formula & symmetry & method & result \\
\hline
Ca2IBr3 & R-3m & r2SCAN+rVV10 & hole effective mass m$_h$* in the (001) plane 2.3 m_e; hole effective mass along c 0.61 m_e \\
rhombohedral SrIn$_2$SnO$_6$ & R3, rhombohedral & DFT-r2SCAN & hole effective mass m$_h$* in the (001) plane 5.6 m_e; hole effective mass along c 11 m_e \\
orthorhombic Ca$_2$BiIrO$_8$ & Cmmm, orthorhombic & DFT-r2SCAN & m$_h$* along a 1.6 m_e; hole effective mass along c 2.0 m_e; hole eff. mass (b direction) 10 m_e \\
Lu(TeO3)F & P21/m & DFT-r2SCAN & effective hole mass along a direction tilted 3° from the normal to the b–c plane 0.93 m_e; effective hole mass along a direction tilted 3° from the c axis 3.0 m_e; hole eff. mass (b direction) 20 m_e \\
triclinic MgMn$_4$Si$_8$O$_{22}$ & P1, triclinic & r2SCAN+U & hole effective mass along c 3.1 m_e \\
triclinic C$_8$H$_{10}$BaN$_4$O$_8$ & P-1, triclinic & r2SCAN+rVV10 & hole eff. mass (7° from [1−11]) 9.3 m_e \\
rhombohedral Sr$_2$SeS & R-3m, rhombohedral & r2SCAN+rVV10 & hole effective mass m$_h$* in the (001) plane 0.82 m_e; hole effective mass along c 1.0 m_e \\
monoclinic Ho$_2$O$_2$(SO$_4$) & C2/c, monoclinic & DFT-r2SCAN & hole eff. mass (b direction) 1.3 m_e; hole effective mass along c 1.9 m_e \\
KSnP & R3m & r2SCAN+rVV10 & hole effective mass m$_h$* in the (001) plane 3.4 m_e; hole effective mass along c 0.19 m_e \\
Fe2(SeO4)3 & R-3 & r2SCAN+U & hole effective mass m$_h$* in the (001) plane 22 m_e; hole effective mass along c 32 m_e \\
monoclinic RaCrTeO$_6$ & C2, monoclinic & DFT-r2SCAN & hole eff. mass (b direction) 5.0 m_e; hole eff. mass (5° from [10−1]) 5.6 m_e; hole eff. mass (12° from [101]) 14 m_e \\
orthorhombic CsLa$_2$CuS$_4$ & Cmcm, orthorhombic & r2SCAN+rVV10 & m$_h$* along a 1.5 m_e; hole effective mass along c 4.0 m_e; hole eff. mass (b direction) 25 m_e \\
monoclinic K$_3$ErBi$_2$Te$_6$ & C2/m, monoclinic & r2SCAN+rVV10 & m$_h$* along a 0.63 m_e; hole eff. mass (b direction) 0.65 m_e; out-of-plane hole effective mass (⊥ ab) 13 m_e \\
monoclinic C$_8$H$_{16}$N$_2$O$_6$ & P2$_1$/c, monoclinic & r2SCAN+rVV10 & hole eff. mass (7° from [101]) 9.2 m_e \\
monoclinic Rb$_2$N$_2$Se & C2/c, monoclinic & r2SCAN+rVV10 & hole eff. mass (5° from [101]) 2.3 m_e; hole eff. mass (b direction) 2.5 m_e; hole eff. mass (5° from [10−1]) 2.5 m_e \\
monoclinic CsRbNa$_2$I$_4$ & P2/m, monoclinic & r2SCAN+rVV10 & hole eff. mass (3° from [101]) 2.1 m_e; hole eff. mass (b direction) 3.1 m_e; hole eff. mass (6° from [10−1]) 3.5 m_e \\